First-principles data

Formula & Symmetry & Case & Functional & Remark & Result \\
\hline
RhSbS$_{3}$ & P2$_{1}$/m & 2D form, 3L & r2SCAN+D3(BJ) & - & energy of cleavage 0.36 J m⁻² \\
MnPt$_{4}$PdAs & P4/mmm & Cr$_{\mathrm{Mn}}$ center, 1 of 4 replaced & PBEsol & - & unit-cell parameter a 3.926 angstrom; length of lattice vector c 6.983 angstrom; average nearest-neighbor distance at the 12-coordinate dopant site 2.747 angstrom; lattice volume change on a per-atom basis -0.073 % \\
ordered Cd$_{0.75}$Hg$_{0.25}$Te & P3m1 & - & PBEsol & - & calculated ε(lowest unoccupied) − ε(highest occupied) 0.174 eV \\
Y3Pt2PdIn2Sn & Amm2 & (010) surface, 19.9 Å film & r2SCAN & - & E$_{vac}$ − E$_{F}$ 3.54 eV \\
ScPd$_{2}$Sn & - & slab cut parallel to the (10$\bar{1}$0) plane, slab thickness of about 12 Å, indexed in the ordered cell, Pd atoms nearest the surface replaced with Ni & PBEsol & - & mean nearest-neighbor separation 2.549 angstrom; geometric thickness (center to center of the outermost atoms) 9.478 angstrom; distance from a substituted site to the nearest host atom in the film 2.470 angstrom \\
ScPd$_{6}$Sb & P4/mmm & neutral Sb$_{\mathrm{Sc}}$ center, vs. pure elements, 32 atoms/cell & HSE06 & doubtful: it includes the strain energy of another functional's geometry & ΔE$_{f}$ 1.85 eV \\
(110) Fe$_{2}$Ge surface & I4/mmm & film thickness 10.8 Å & r2SCAN & - & surface energy 1.00 J m⁻² \\
(010) Li$_{3}$SbO$_{4}$ surface & P2/c & film thickness 12.2 Å & PBEsol+D3(BJ) & doubtful: it includes the strain energy of another functional's geometry & surface energy 2.43 J m⁻² \\
stannite Cu$_{2}$ZnSnS$_{4}$ & - & Mn$_{\mathrm{Cu}}$ center, 1 of 8 replaced & r2SCAN & doubtful: the moment doesn't fit the electron count, so bands are partly filled on this k-mesh & calculated ε(lowest unoccupied) − ε(highest occupied) 0.000 eV \\
NiFe & - & slab cut parallel to the (110) plane, parent-cubic {100} orientation, thickness of about 9 Å, with replacement of the outermost iron by ruthenium & PBEsol & - & E$_{vac}$ − E$_{F}$ 4.98 eV \\
TmCrO4 & I41/amd & (110) surface, 5.0 Å film & PBEsol & - & E$_{vac}$ − E$_{F}$ 4.96 eV \\
Sr2Sc2O5 & C2/m & (010) surface, 8.2 Å film & BLYP & doubtful: it includes the strain energy of another functional's geometry & surface energy 0.92 J m⁻² \\
(100) Cs$_{2}$AgAuCl$_{2}$Br$_{4}$ surface & I4/mmm & film thickness 11.3 Å & r2SCAN & - & conduction band minimum below the vacuum level 5.31 eV \\
Ru$_{2}$PtNiAl$_{4}$ & R$\bar{3}$m & neutral H$_{\mathrm{i}}$ center, vs. pure elements, 32 atoms/cell & r2SCAN & - & ΔE$_{f}$ 0.95 eV \\
Sn$_{3}$PtS$_{6}$Se$_{2}$ & P3m1 & As$_{\mathrm{Se}}$ center (next to 3 Pt), 1 of 6 replaced & r2SCAN & doubtful: it includes the strain energy of another functional's geometry & substitution energy 0.97 eV \\
Ti3Co2Cu & P-3m1 & - & r2SCAN & without LO-TO splitting & ω$_{max}$(Γ) 281 cm^-1 \\
(11$\bar{2}$0) PtPdAgB surface & R3m & film thickness 6.1 Å & HSE06 & doubtful & density of states within about 0.2 eV of the Fermi energy 0.188 states/eV per atom \\
V5Si & Cmmm & (010) surface, 6.1 Å film & optB88-vdW & - & density of states within about 0.2 eV of the Fermi energy 1.663 states/eV per atom \\
TaOI2 & C2/m & sheet, 1 layer & rVV10 & doubtful & direction-averaged hole mass m$_{h}$ (harmonic mean) 1.468 m₀ \\
Cs$_{2}$ZnCl$_{5}$ & P4/mmm & - & r2SCAN & - & V/N 32.4 Å3/atom \\
IrNiSi$_{4}$ & R$\bar{3}$m & Sb$_{\mathrm{Si}}$ center (4-fold site), 1 of 16 replaced & HSE06 & - & density of states within about 0.4 eV of the Fermi energy 0.191 states/eV per atom \\
(110) ScTiCu$_{4}$Al$_{2}$ surface & I4$_{1}$/amd & film thickness 4.3 Å & HSE06 & - & E$_{vac}$ − E$_{F}$ 3.94 eV \\
(100) TaRh$_{2}$Al surface & I4/mmm & film thickness 10.1 Å & PBEsol & - & E$_{vac}$ − E$_{F}$ 4.68 eV \\
(010) Hf$_{3}$Ti$_{2}$In surface & Cmmm & film thickness 13.2 Å & PBEsol & - & surface energy 2.15 J m⁻² \\